{"compound": "the gas-phase dissociation HfCp2(NH2)⁺ → HfCp2⁺ + NH2", "method": "ωB97M-V//ωB97X-D3(BJ)", "remark": "not checked against measurements", "0 K dissociation energy [eV]": 4.59}
{"compound": "gas-phase dissociation AlMe3(AsH3)⁺ → AlMe2(AsH3) + CH3⁺", "method": "ωB97M-V//ωB97X-D3(BJ)", "remark": "not checked against measurements", "0 K dissociation energy [eV]": 5.18}
{"compound": "gas-phase dissociation Si(CH2Ph)F3⁻ → SiF3 + CH2Ph⁻", "method": "ωB97M-V//ωB97X-D3(BJ)", "remark": "not checked against measurements; the ion is at best metastable", "0 K dissociation energy [eV]": 2.33}
{"compound": "CO neutral loss (RhCl(CO)⁻ → RhCl⁻, gas phase)", "method": "ωB97M-V//ωB97X-D3(BJ)", "remark": "not checked against measurements; spin-contaminated", "0 K dissociation energy [eV]": 2.90}
{"compound": "OH neutral loss (Zr(OH)2⁻ → Zr(OH)⁻, gas phase)", "method": "ωB97M-V//ωB97X-D3(BJ)", "remark": "not checked against measurements", "0 K dissociation energy [eV]": 5.54}
{"compound": "bond cleavage in gaseous SbOBr⁻ yielding SbBr⁻ and a neutral O atom", "method": "ωB97M-V//ωB97X-D3(BJ)", "remark": "not checked against measurements", "0 K dissociation energy [eV]": 4.71}
{"compound": "gas-phase dissociation Ni(MeCp)(allyl)⁻ → Ni(allyl)⁻ + MeCp", "method": "ωB97M-V//ωB97X-D3(BJ)", "remark": "not checked against measurements", "0 K dissociation energy [eV]": 3.57}
{"compound": "the gas-phase dissociation RuFCl2⁻ → RuFCl + Cl⁻", "method": "ωB97M-V//ωB97X-D3(BJ)", "remark": "not checked against measurements", "0 K dissociation energy [eV]": 2.34}
{"compound": "bond cleavage in gaseous CoOBr⁻ yielding CoBr⁻ and a neutral O atom", "method": "ωB97M-V//ωB97X-D3(BJ)", "remark": "not checked against measurements; unsure, as CCSD(T) disagrees; a ground state's spin is unsure", "0 K dissociation energy [eV]": 5.40}
{"compound": "the gas-phase dissociation IrCp(N2)⁻ → Ir(N2) + Cp⁻", "method": "ωB97M-V//ωB97X-D3(BJ)", "remark": "not checked against measurements", "0 K dissociation energy [eV]": 2.81}
{"compound": "gas-phase dissociation n-Si4H10⁺ → SiH3SiH2SiH2SiH2⁺ (rearranged) + H", "system": "parent molecule: tetrasilane", "method": "ωB97M-V//ωB97X-D3(BJ)", "remark": "not checked against measurements", "0 K dissociation energy [eV]": 1.36}
{"compound": "cleavage of free SbO(OH)⁺ into Sb(OH) and O with the charge retained on the O fragment", "method": "ωB97M-V//ωB97X-D3(BJ)", "remark": "not checked against measurements", "0 K dissociation energy [eV]": 8.80}
{"compound": "the gas-phase dissociation CH2OH⁺ → CH2 + OH⁺", "system": "parent molecule: hydroxymethyl radical", "method": "ωB97M-V//ωB97X-D3(BJ)", "remark": "not checked against measurements", "0 K dissociation energy [eV]": 10.06}
{"compound": "the gas-phase dissociation SnS2⁺ → SnS + S⁺", "method": "ωB97M-V//ωB97X-D3(BJ)", "remark": "not checked against measurements", "0 K dissociation energy [eV]": 3.09}
{"compound": "SiCl3(NiPr2)⁻(g) → SiCl2(NiPr2)(g) + Cl⁻(g)", "method": "ωB97M-V//ωB97X-D3(BJ)", "remark": "not checked against measurements", "0 K dissociation energy [eV]": 1.38}
{"compound": "the gas-phase dissociation GeMeCl2⁺ → GeCl2 + CH3⁺", "method": "ωB97M-V//ωB97X-D3(BJ)", "remark": "not checked against measurements", "0 K dissociation energy [eV]": 3.30}
{"compound": "gas-phase dissociation W(NtBu)2(NMe2)2⁺ → W(NtBu)(NMe2)2 + NtBu⁺ (rearranged)", "method": "ωB97M-V//ωB97X-D3(BJ)", "remark": "not checked against measurements", "0 K dissociation energy [eV]": 4.17}
{"compound": "the gas-phase dissociation CoHCl2⁻ → CoHCl⁻ + Cl", "method": "ωB97M-V//ωB97X-D3(BJ)", "remark": "not checked against measurements", "0 K dissociation energy [eV]": 3.95}
{"compound": "the gas-phase dissociation TaEtCl2⁺ (rearranged) → TaEtCl⁺ (rearranged) + Cl", "method": "ωB97M-V//ωB97X-D3(BJ)", "remark": "not checked against measurements", "0 K dissociation energy [eV]": 5.04}
{"compound": "the gas-phase dissociation SbFBr⁺ → SbBr + F⁺", "method": "ωB97M-V//ωB97X-D3(BJ)", "remark": "not checked against measurements", "0 K dissociation energy [eV]": 13.39}
{"compound": "the gas-phase dissociation TiCl2(OtBu)⁺ → TiCl2 + OtBu⁺ (rearranged)", "method": "ωB97M-V//ωB97X-D3(BJ)", "remark": "not checked against measurements", "0 K dissociation energy [eV]": 2.35}
{"compound": "gas-phase dissociation MgCp(NHMe)⁺ → Mg(NHMe)⁺ + Cp", "method": "ωB97M-V//ωB97X-D3(BJ)", "remark": "not checked against measurements", "0 K dissociation energy [eV]": 3.22}
{"compound": "gas-phase fragmentation [AlF2(NH2)]⁺ → [AlF2]⁺ + NH2", "method": "ωB97M-V//ωB97X-D3(BJ)", "remark": "not checked against measurements", "0 K dissociation energy [eV]": 3.04}
{"compound": "gas-phase dissociation Zr(NMe2)(OH)2⁺ → Zr(OH)2 + NMe2⁺", "method": "ωB97M-V//ωB97X-D3(BJ)", "remark": "not checked against measurements; a ground state's spin is unsure; the ion is taken intact, though it has a lower isomer", "0 K dissociation energy [eV]": 7.01}